Simulation summary

crystal & symmetry & system & functional & remark & result \\
\hline
VZnAlGa & Pmm2 & 4 + 4 superlattice & MS-PBEl & doubtful: it includes the strain energy of another functional's geometry & ΔE$_{f}$ -0.19 eV/atom \\
LiSePS & Pm & - & PET-MAD-S 1.6 (machine-learned potential) & - & Debye temperature from elastic wave velocities 322.4 K \\